Simulation summary

formula & theory & remark & result & experiment \\
\hline
NaNbO$_{3}$/Ca$_{0.5}$Pb$_{0.5}$SnO$_{3}$ heterostructure, strained to SrTiO$_{3}$ (001) & a dielectric-dependent hybrid + SOC & - & hole barrier from the first layer into the second -1.018 eV; calculated first layer's gap 3.481 eV; calculated second layer's gap 3.514 eV & - \\
LaAl$_{0.5}$Sc$_{0.5}$O$_{3}$/NaNbO$_{3}$ heterostructure, strained to NaNbO$_{3}$ (001) & a dielectric-dependent hybrid + SOC & - & hole barrier from the first layer into the second -0.003 eV; calculated first layer's gap 6.532 eV; calculated second layer's gap 3.531 eV & - \\
SrZrO3/BiAl0.5Y0.5O3 on BiAl0.5Y0.5O3(001) & a dielectric-dependent hybrid + SOC & - & hole barrier from the first layer into the second -0.991 eV; calculated first layer's gap 5.908 eV; calculated second layer's gap 3.608 eV & - \\
AlN/GaN on Al0.125Ga0.875N(0001) & HSE06 + SOC & this method failed a lab check: barrier for holes & hole barrier from the first layer into the second -0.538 eV & the interface of GaN with AlN: valence band offset = 0.57 eV (GaN's edge is the higher, film, AlN/GaN order, SiC or Al2O3 substrate, XPS) \\
AgNbO3/KTa0.75Nb0.25O3 on KTaO3(001) & a dielectric-dependent hybrid + SOC & - & hole barrier from the first layer into the second 0.812 eV; calculated first layer's gap 2.241 eV; calculated second layer's gap 3.451 eV & - \\
AlGaAs (Al content 37.5%)/Hg$_{0.25}$Zn$_{0.625}$Mg$_{0.125}$S$_{0.5}$Se$_{0.5}$ heterostructure, strained to GaAs (110) & HSE06 + SOC & - & hole barrier from the first layer into the second 0.877 eV; calculated first layer's gap 1.811 eV; calculated second layer's gap 1.923 eV & - \\
AlGaSb (Al content 56.25%)/Zn$_{0.1875}$Cd$_{0.8125}$Se$_{0.75}$Te$_{0.25}$ heterostructure, strained to GaSb (110) & HSE06 + SOC & - & hole barrier from the first layer into the second 1.016 eV; calculated first layer's gap 1.196 eV; calculated second layer's gap 1.266 eV & - \\
BiInO$_{3}$/SrHfO$_{3}$ heterostructure, strained to BiInO$_{3}$ (001) & a dielectric-dependent hybrid + SOC & - & hole barrier from the first layer into the second 1.126 eV; calculated first layer's gap 3.432 eV; calculated second layer's gap 6.436 eV & - \\